* theta-Al2O3 (C2/m), N on O's site next to N on O's site, in its lowest form at each charge: HSE06 (remark: not checked against measurements) Ω$_{rel}$ at q = 0 3.7 Å3, biaxial strain coefficient of the formation energy, (001) plane, tensile strain positive, charge state q = 0 -235 meV/%, slope of defect formation energy vs. axial tensile strain, uniaxial stress in the [100] direction, q = 0 -118 meV/%